Calculated properties

Calculations on the decomposition of adsorbed Si2H6 to adsorbed SiH3SiH2 and adsorbed H on silicon-terminated C54 TiSi2(111) with 10.3 preadsorbed chlorine atoms per square nanometer (1.36 nm² cell) with r2SCAN+rVV10//rev-vdW-DF2 (remark: the same calculation in rev-vdW-DF2 missed its lab check on clean surfaces' barriers; the surface itself rearranges; the layer rearranges into a lower form than its reference; an adsorbed state may be short-lived; the layer rearranges into a higher form than its reference, and a lower one may exist; the layer has a lower arrangement that the search missed; the barrier may be too high, as the path starts above the reactants' lowest state; counts from the reactant's rearranged layer; the top may be too high, as its layer is in a higher form than the reactant's; may include a further rebuilding of the surface) yield an ETS − E(separately adsorbed products) of 2.04 eV.